Simulation summary

| Crystal | Symmetry | Method | Result |
|---|---|---|---|
| Sr3Sm2PuN6 | C2/m, No. 12 | r²SCAN | mh at 11° to the (100) plane normal 1.1 m₀; hole effective mass along b 1.5 m₀; valence-band hole effective mass at an angle of 11° to c 1.9 m₀ |
| Cs6AlSb3 | P21/m | r2SCAN+rVV10 | valence-band hole effective mass at an angle of 4° to the reciprocal axis c* 1.2 m₀; hole effective mass along b 1.5 m₀; mh* (4° from a) 1.9 m₀ |
| Ba2TeO5 | C2, No. 5 | r²SCAN | valence-band hole effective mass at an angle of 3° to c 1.5 m₀; mh at 3° to the (100) plane normal 11 m₀ |
| K3Y2BiS6 | C2/m, No. 12 | r2SCAN+rVV10 | m*h,a 1.1 m₀; hole effective mass along b 1.2 m₀; out-of-plane hole effective mass (⊥ ab) 26 m₀ |
| orthorhombic NaClO4 | - | r²SCAN | m*h,a 3.6 m₀; hole effective mass along b 5.1 m₀; hole effective mass along the c axis 17 m₀ |
| Ag2IrF7 | C2/c, No. 15 | r²SCAN | valence-band hole effective mass at an angle of 9° to c 4.1 m₀; hole effective mass along b 6.0 m₀; mh at 9° to the (100) plane normal 12 m₀ |
| Nd(SH)2Cl | P21/m, No. 11 | r²SCAN | hole effective mass along b 0.64 m₀; valence-band hole effective mass at an angle of 8° to the reciprocal axis c* 1.4 m₀; mh* (8° from a) 2.5 m₀ |
| Cu15Nb2V3S20 | P-42m, No. 111 | r²SCAN | hole effective mass in the ab plane 0.78 m₀; hole effective mass along the c axis 5.4 m₀ |
| C10H16N4O5 | C2/c, No. 15 | r2SCAN+rVV10 | hole effective mass along b 2.3 m₀; m*h,a 2.7 m₀ |
| AgAu(CN)4 | P2/c, No. 13 | r²SCAN | mh* (8° from a) 4.9 m₀; hole effective mass along b 7.4 m₀; valence-band hole effective mass at an angle of 8° to the reciprocal axis c* 22 m₀ |
| Li4ZrRuO6 | C2 | r²SCAN | m*h,a 2.5 m₀; hole effective mass along b 26 m₀ |
| Na4SrBr6 | Cmcm, No. 63 | r2SCAN+rVV10 | hole effective mass along the c axis 1.3 m₀; hole effective mass along b 2.9 m₀; m*h,a 4.2 m₀ |
| K3Sr3AlP4 | P63mc, No. 186 | r2SCAN+rVV10 | hole effective mass in the ab plane 3.2 m₀; hole effective mass along the c axis 0.39 m₀ |
| CsAlP2S7 | C2 | r2SCAN+rVV10 | m*h,a 2.7 m₀; hole effective mass along b 2.8 m₀; out-of-plane hole effective mass (⊥ ab) 3.7 m₀ |
| CsMnSeBr6 | P1 | r2SCAN+U+rVV10 | effective hole mass 10° away from the [101] direction 1.4 m₀; effective hole mass 14° away from the [10−1] direction 9.2 m₀; effective mass of holes at 2° to the ac-plane normal 35 m₀ |
| AgBiZnF6 | P-31c, No. 163 | r²SCAN | hole effective mass in the ab plane 22 m₀; hole effective mass along the c axis 9.6 m₀ |
| ErCoH6 | R-3m | r²SCAN | hole effective mass in the ab plane 0.49 m₀; hole effective mass along the c axis 0.41 m₀ |
| K3Bi3USe8 | R-3m, No. 166 | r2SCAN+rVV10 | hole effective mass in the ab plane 11 m₀ |
| CaB2S3O13 | P21/m, No. 11 | r²SCAN | hole effective mass along b 4.3 m₀; mh at 27° to the (100) plane normal 16 m₀ |
| K2Pu3O8(TeO3)2 | P-1, No. 2 | r²SCAN | m*h,a 1.6 m₀ |
| K2AgPu3O12 | C2/m, No. 12 | r²SCAN | mh* (5° from a) 3.7 m₀; hole effective mass along b 5.8 m₀; valence-band hole effective mass at an angle of 5° to the reciprocal axis c* 35 m₀ |
| CaAl2O4-II | - | r²SCAN | hole effective mass along b 21 m₀; mh at 34° to the (100) plane normal 49 m₀ |
| Mn6O7F5 | Amm2 | r2SCAN+U | hole effective mass along the c axis 1.3 m₀; hole effective mass along b 8.7 m₀; m*h,a 44 m₀ |
| Rb2Cd2InCl7 | I4/mmm, No. 139 | r2SCAN+rVV10 | hole effective mass in the ab plane 1.4 m₀ |
| Ba2Ca3Bi4 | P21/c, No. 14 | r2SCAN+rVV10 | hole effective mass along b 0.28 m₀; valence-band hole effective mass at an angle of 8° to c 0.73 m₀; mh at 8° to the (100) plane normal 2.9 m₀ |
| La2NiGeO6 | P21/c, No. 14 | r2SCAN+U | valence-band hole effective mass at an angle of 2° to the reciprocal axis c* 0.92 m₀; hole mass transverse to that direction 1.8 m₀ |
| HfTe4Cl6 | P-1 | r2SCAN+rVV10 | effective hole mass 11° away from the [01−1] direction 1.3 m₀; mh at 15° to the (100) plane normal 3.2 m₀; effective hole mass 23° away from the [011] direction 9.3 m₀ |
| SrCu2GeS4 | C2, No. 5 | r²SCAN | effective hole mass 4° away from the [10−1] direction 0.60 m₀; hole effective mass along b 1.2 m₀; effective hole mass 22° away from the [101] direction 1.9 m₀ |
| C6H8CaO7 | C2/m, No. 12 | r2SCAN+rVV10 | valence-band hole effective mass at an angle of 2° to c 2.7 m₀ |
| Sr5Se7 | P-1, No. 2 | r2SCAN+rVV10 | effective hole mass 12° away from the [1−11] direction 1.3 m₀; mh* (16° from a) 1.6 m₀; effective hole mass 18° away from the [1−1−1] direction 2.7 m₀ |
| C17H13NOS2 | P-1, No. 2 | r2SCAN+rVV10 | effective mass of holes at 20° to the ac-plane normal 1.7 m₀; valence-band hole effective mass at an angle of 8° to c 4.8 m₀; mh* (27° from a) 19 m₀ |
| Ba5Y8Ni4O21 | I4/m, No. 87 | r2SCAN+U | hole effective mass in the ab plane 8.0 m₀; hole effective mass along the c axis 1.1 m₀ |